Simulation summary

Calculations on Pb3Ge2Se5 [R-3m] with GGA-PBE yield an atomic volume of 27 Å^3/atom.
With MACE-MPA-0 (machine-learned potential), we obtain for ScSbO4 [I4_1/amd] a lowest zone-centre optic mode frequency (negative when imaginary) of 88.16 cm-1.
With r2SCAN meta-GGA, we obtain for InGa2P2As [P3m1] (at a pressure of 2 GPa) a lowest zone-centre optic mode frequency (negative when imaginary) of 49.60 cm-1.
With HSE06 hybrid DFT, we obtain for YGdO3 [P3m1] (uniaxial strain ε = +2% along [1-100]) (remark: doubtful: the k-points may have missed a band edge, or a crossing of bands) a calculated bandgap of 5.8 eV.